DFT results

[PBEsol] ZrGa2-type Al2Ti, cobalt replacing aluminum (Co_Al) (site 3 of 3), 1 in 24: ΔE_sub = 0.46 eV